DFT results

Ba2 Hf3 O9 Sr1 [P-3m1] was studied in PBEsol, where its elastic Debye temperature equals 486.1 K.